At the PBE0-D3(BJ) on r2SCAN+rVV10 geometries level, the reaction Si-O + NH3 → Si-NH2 + H-O of one molecule with one Si-O bond in amorphous TiSi2O6 network (single site picked for low TS energy, d(Si–O) = 1.64 Å, attacked Si coordination 4 O, leaving O coordination 1 Si + 1 Ti, ∠Si–O–Ti = 140°) (remark: not checked against measurements; a learned potential made the glass; other bonds change too; the search is unsure in glasses with a metal) shows a pre-reaction complex (PRC) formation energy from the free gas molecule and the empty glass host of -1.17 eV. At the r2SCAN+rVV10 level, one He atom in amorphous GeO2 network (min.-energy site, 1 cell, d(center–nearest atom) = 3.21 Å in pristine glass, min. contact d(He···O) = 3.21 Å) (remark: not checked against measurements; a learned potential made the glass) shows a gas insertion energy E_ins (w.r.t. the free gas, negative for binding) of -0.04 eV and a solution-energy zero-point correction ΔE_ZPE of 0.01 eV. At the ωB97M-V//ωB97X-D3(BJ) level, the reactant complex of the gas-phase ligand exchange Co(acac)2 + BCl3 → Co(acac)Cl + BCl2OC(CH3)(CHC(CH3)(O)) (quartet; acac: acetylacetonate) (remark: not checked against measurements) shows a H − H(separated reactants) at 298 K of -28.4 kJ/mol. According to r2SCAN ΔSCF on r2SCAN+rVV10 geometries, an F atom (bonded to Ga of the surface; accepting an H bond from O) of reacted HF (split into F (on Ga) and H2O (with OH from the slab, with no bond to the surface)) on hydroxylated β-Ga2O3(010), with 5.8 terminal OH and 5.8 bridging OH per nm² (coverage 0.73 per nm²) (remark: its lab check passed, but had no case like this; other products may be lower) has an EB(F 1s) (adsorbate-free surface E_vac = 0, calibrated to one experimental line) of 689.39 eV. At the PBEsol on HSE06 geometries level, Cd on Ga's site next to interstitial Li in wurtzite GaN (P63mc) (charge +1, spin 1/2, about Cs symmetry, nucleus: Ga with 4 N at 1.94 to 1.95 Å, 3.49 Å from the atom with the most spin) (remark: the isotropic part lacks core polarization) shows a Fermi contact term for ⁶⁹Ga of -16.5 MHz and a ⁶⁹Ga anisotropic hyperfine parameter b (A∥ = a + 2b) of 0.71 MHz. According to r2SCAN on HSE06 geometries, N on the O site next to a vacant Al site in theta-Al2O3 (charge -2, spin 1, on the Al site with 4 O at a mean 1.77 Å and the O site with 3 Al at a mean 1.83 Å, about Cs symmetry) has a total spin population on the Al atoms of 0.02 electrons, a total spin population on the N atoms of 1.73 electrons and a total spin population on the O atoms of 0.25 electrons. At the r2SCAN+rVV10 on rev-vdW-DF2 geometries level, an ordered monolayer of the phosphonic acid C6H6F9O3P (R-PO(OH)2 → RPO3H* + H*, R = 1H,1H,2H,2H-perfluorohexyl, H* on a surface anion) on bare (10-10) surface of AlN (2.59 molecules/nm², 2 per cell) (remark: not checked against measurements; protons moved, so the layer isn't quite the equation's product) shows a monolayer formation energy per molecule from the uncoated substrate and the vapor (negative values favorable) of -7.33 eV. At the rev-vdW-DF2 level, the dissociation of adsorbed SiH2Br2 into adsorbed SiHBr2 and adsorbed H on the Si-terminated (021) surface of ZrSi2 (c < a < b setting) shows a Si-H bond length in the transition state (breaking bond) of 1.82 Å, a ν‡ (magnitude of the imaginary frequency, fixed slab) of 222 1/cm, a net atomic Bader charges summed over the adsorbate in the transition state of -0.56 e and a zero-point vibrational energy correction to the forward reaction barrier of -0.09 eV. According to LDA, polar orthorhombic (Pca21) ZrO2 with Ga on 3.12% of the cation sites and V on 3.12% of the cation sites (stress-free, one quasi-random Zr30GaVO64 cell, single domain, axis 1 the long one and 3 along the polarization as counted from fluorite) (remark: not checked against measurements) has a piezoelectric coefficient d33 of -3.1 pm/V, a piezoelectric coefficient d31 of -3.2 pm/V, a piezoelectric coefficient d32 of -3.2 pm/V, a piezoelectric coefficient d15 of -3.3 pm/V, a piezoelectric coefficient d24 of 11.3 pm/V and an effective piezoelectric coefficient d33,f of a clamped film along c of -5.18 pm/V. According to r2SCAN on r2SCAN+rVV10 geometries, a Xe atom (no bond to the surface) of reacted XeF2 (split into Xe (with no bond to the surface), F (on Ga) and F (on As)) on clean (110) surface of GaAs (coverage 0.74 × 10¹⁴ cm⁻²) (remark: other products may be lower) has a ground-state q_Bader(Xe) of 0.04 e, a Q_Bader of Xe (final state, incl. core-hole charge) of 0.91 e and a Bader electrons gained by the adsorbate upon core-hole creation (overestimates the charge transfer) of 0.14. At the r2SCAN+rVV10 level, Sc- and V-codoped o-HfO2 (Pca2₁), Sc at 6.25% and V at 6.25% of the cation sublattice (fully relaxed at zero stress, one Hf28Sc2V2O64 special quasirandom structure, uniform switching path that exchanges the polar and spacer layers) (remark: another path to the same state is lower) shows a cell volume per cation at the saddle point of 34.72 Å^3 and a computed Eg (at the transition state) of 2.44 eV. According to r²SCAN, N on the O site next to Ta on the Hf site in HfO2 (Pca2_1) (most stable configuration of each charge state) (remark: not checked against measurements) has a relaxation volume in charge state 0 of -1.4 Å^3, a rate of change of formation energy with (001) in-plane biaxial tensile strain at charge 0 of 33 meV/% and a strain coefficient of the formation energy for uniaxial stress along [100], tension positive, charge state q = 0 of 6 meV/%. According to HISS, a dangling bond on an As atom back-bonded to one As, one Ga and one In, near the interface between Al2O3 and In0.5Ga0.5As(001) terminated by As (1.4 Å into the In0.5Ga0.5As from interface 2, the lower As-terminated (001) face of In0.5Ga0.5As against Al2O3, total charge 0, reaction: As-H + H2O → As-OH + H2) (remark: one path at one site in one model; an end point may not be fully relaxed; may include a change elsewhere in the stack; more than one step, with one saddle converged; the path dips below its start; not checked against measurements) has a forward barrier height of 2.10 eV. According to r2SCAN+rVV10, holmium-doped Hf0.5Zr0.5O2, antipolar orthorhombic phase (Pbca), 6.25% of cation sites doped, 1.56% of oxygen sites vacant as compensation (fully relaxed, single Hf15Zr15Ho2O63 SQS) has a mean Bader net atomic charge on holmium of 2.19 e, a mean Bader net atomic charge on hafnium of 2.73 e, a mean Bader net atomic charge on zirconium of 2.69 e and a mean Bader net atomic charge on oxygen of -1.36 e. According to HSE06-D3(BJ)//r2SCAN+rVV10, a neutral As atom on C's site in diamond(111) covered with H (surface supercell of 0.88 nm²) (remark: r2SCAN+rVV10 missed its lab check; a carrier lies partly on the slab's underside; its electronic state is in doubt) has a segregation energy from the eighth atomic layer to the second atomic layer (negative if favourable) of -1.59 eV, a layer-8-to-layer-3 segregation energy, negative if favored of -0.59 eV, a segregation energy from the eighth atomic layer to the fourth atomic layer (negative if favourable) of -0.15 eV and a segregation energy from the eighth atomic layer to the top atomic layer, with that site's H gone to the gas as ½ H2 (negative if favourable) of -5.75 eV. According to HSE06 on r2SCAN geometries, an O atom (bonded to 3 Ga; 3.25 Å from the defect) at interstitial H (charge -1; as a hydroxyl; nearest metals Zn at 2.3 Å, Ga at 2.3 Å, Ga at 2.4 Å, Ga at 2.7 Å and Ga at 3.0 Å) in a-GaZnO (Ga:Zn = 5:1) (remark: such values missed their lab check; a learned potential made the glass; metals trap two of the electrons; includes a lasting rearrangement of the glass) has a nuclear quadrupole coupling constant C_Q of ¹⁷O of 5.53 MHz.